First-principles data

Compound, Symmetry, System, Theory, Remark, Result, experimental value
BiSbTe3, -, "2D form, strained +0.5% along both in-plane axes", GGA-PBEsol, -, mean distance to the nearest neighbour 3.017 Å; height between the outermost atoms 7.405 Å; shortest distance from Bi to its first shell of neighbours 3.061 Å; longest distance from Bi to its first shell of neighbours 3.204 Å, -
BeZn3S4, "P3m1, no. 156", ε_biax = -1% in the (11-20) plane, PBE0@PBE, -, calculated band gap 4.63 eV, -
HfZrN, Pm, +1.5% biaxial strain in the (001) plane, optB88-vdW, -, calculated band gap 0.00 eV, -
zinc-blende InP, F-43m, "+2.4% biaxial strain in the (110) plane, other dimensions held", GW (G0W0@PBE), -, calculated smallest direct gap 0.540 eV, "unstrained InP (sphalerite, F-43m): band gap 1.35 eV (at Γ)"
GaIn5P3As3, "P3m1, no. 156", -, PET-OMat-S (machine-learned potential), -, volume 27.1 Å³ per atom, -
L21 Cu2CoSn, -, -, rSCAN, not the ground state, magnetic moment 0.36 μB per atom, -
CoNi3Ge4, "R3, no. 146", -, MS2, -, density of states within about 0.2 eV of the Fermi level 0.528 states/eV per atom, -
ordered MnSe0.5Te0.5, "P-6m2, no. 187", -, GGA-PBE, not the ground state, mean Fermi velocity 3.637 10⁵ m/s; spin polarisation near the Fermi level 7.64 %; largest spin moment on one atom 3.911 μB, -
BaLaCd10, "Pmmm, no. 47", -, PET-MAD-S 1.6 (machine-learned potential), -, formation energy -0.24 eV per atom, -
RbSn2AsBr2, "P-6m2, no. 187", -, GGA-PBE, -, formation energy -0.75 eV per atom, -
ordered InP0.25As0.75, "I-42m, no. 121", -, LDA, -, energy relative to the P-4m2 order -0.958 meV/atom, -
BiAlO3, "R3m, no. 160", keeping the BiFeO3 lattice, GGA-PBE, -, electron effective mass 0.44 electron masses, -